{"compound": "C2 N1 O3 Ti6", "space_group": "C2/m", "method": "r²SCAN", "density of states within about 0.4 eV of the Fermi level [states/eV per atom]": 0.397}
{"compound": "Hf3ZrS2Se6", "system": "neutral Hf vacancy (site 3 of 3) in a sheet, 36-atom cell", "method": "GGA-PBEsol", "ionization energy [eV]": 5.8}
{"compound": "Al1 C1 Cr1 Ta1", "space_group": "P-6m2", "system": "(11-20) slab, 7.4 Å thick film", "method": "N12", "theoretical band gap [eV]": 0.0}
{"compound": "Ga3 K1", "space_group": "F222", "system": "lead substituting for gallium (6-fold site), substituted fraction x = 1/18", "method": "PET-OMAD-S (machine-learned potential)", "substitution energy [eV]": 0.5}
{"compound": "Ga3 N2 P1", "space_group": "Imm2", "system": "silicon substituting for phosphorus, substituted fraction x = 1/5", "method": "AM05", "remark": "doubtful: it includes the strain energy of another functional's geometry", "substitution energy [eV]": 1.8}
{"compound": "Cu1 Ir1 Ru1", "space_group": "P4/nmm", "system": "(100) slab, 10.7 Å thick film", "method": "GGA-PBEsol", "surface energy [J/m2]": 2.9}
{"compound": "Au3 Cu1 Ni2 Sn6", "space_group": "P-3m1", "system": "neutral gold antisite on the tin site (site 3 of 3), 36-atom host supercell", "method": "r2SCAN+rVV10+SOC", "density of states within about 0.4 eV of the Fermi level [states/eV per atom]": 0.384}
{"compound": "S5 Se5 Sn4 Ta1", "space_group": "Cm", "system": "2D form, thickness of 2 layers", "method": "rVV10", "remark": "doubtful", "work function [eV]": 5.6}
{"compound": "C1 Sc1 Sn1 Zr1", "space_group": "P63mc", "system": "(10-10) slab, 11.6 Å thick film", "method": "HSE", "remark": "doubtful", "density of states within about 0.2 eV of the Fermi level [states/eV per atom]": 0.305}
{"compound": "C4 Ge7 Si1", "space_group": "P3m1", "method": "GGA-PBEsol", "density of states within about 0.4 eV of the Fermi level [states/eV per atom]": 0.236}
{"compound": "Ba2 P1 Sb1 Sn1", "space_group": "P21/m", "system": "(010) slab, 4.6 Å thick film", "method": "r²SCAN", "ionization energy [eV]": 3.7}
{"compound": "HfSb", "space_group": "P213", "method": "HSE", "density of states within about 0.4 eV of the Fermi level [states/eV per atom]": 0.324, "shear modulus (Hill average) [GPa]": 63.86, "Young's modulus (Hill average) [GPa]": 162.8, "elastic constant C11 [GPa]": 234.9, "elastic constant C12 [GPa]": 62.89, "elastic constant C44 [GPa]": 52.24}
{"compound": "WPtCu", "space_group": "P4/nmm", "system": "(100) surface, 6.9 Å film", "method": "r²SCAN", "mean distance to the nearest neighbour [Å]": 2.561, "distance between the film's outermost nuclei [Å]": 5.422, "shortest distance between two atoms [Å]": 2.405}
{"compound": "Ga7 In1 P1 Sb7", "space_group": "Cm", "system": "neutral vacant gallium site (site 7 of 7), 32 atoms per supercell, pure elements as reference", "method": "r²SCAN", "remark": "doubtful", "formation energy [eV]": 2.3}
{"compound": "Ag1 Sn1 Zn1 Zr1", "space_group": "Pmmm", "system": "neutral zirconium antisite on the zinc site, 32-atom host supercell", "method": "HSE", "density of states within about 0.4 eV of the Fermi level [states/eV per atom]": 0.311}
{"compound": "Ag1 Co2 Sn4", "space_group": "R-3m", "system": "(0001) slab, 9.0 Å thick film", "method": "HISS", "remark": "doubtful: it includes the strain energy of another functional's geometry", "surface energy [J/m2]": 1.1}
{"compound": "Cs2TeCl4Br2", "space_group": "I4/mmm", "system": "neutral Br vacancy, 36-atom cell, from the pure elements", "method": "GGA-PBEsol", "formation energy [eV]": 1.7}
{"compound": "C1 F3 Sc3", "space_group": "R-3", "system": "2D form, thickness of 2 layers", "method": "optB88-vdW", "density of states within about 0.2 eV of the Fermi level [states/eV per atom]": 0.448}
{"compound": "Ba2 Mg1 O6 Pt1", "space_group": "Fm-3m", "system": "tin substituting for magnesium, substituted fraction x = 1/4", "method": "GGA-PBEsol", "substitution energy [eV]": 1.1}
{"compound": "Hf3Mn2Fe", "space_group": "P4/mmm", "method": "r²SCAN", "net magnetic moment [μB/atom]": 0.2}
{"compound": "Ni2 Pt1 Si4", "space_group": "R-3m", "system": "(11-20) slab, 7.3 Å thick film", "method": "GGA-PBEsol", "theoretical band gap [eV]": 0.0}
{"compound": "Mo2 Nb1 Pt1", "space_group": "Ama2", "method": "HSE", "density of states within about 0.2 eV of the Fermi level [states/eV per atom]": 0.749}
{"compound": "Cr1 Mg1 O4", "space_group": "C2/m", "system": "nitrogen substituting for oxygen (site 3 of 5), substituted fraction x = 1/32", "method": "GGA-PBEsol", "net spin moment of the cell [μB]": 1, "largest spin moment on one atom [μB]": 0.497}
{"compound": "Li4NpO5", "space_group": "I4/m", "method": "PBEsol+U", "largest spin moment on one atom [μB]": 1.253}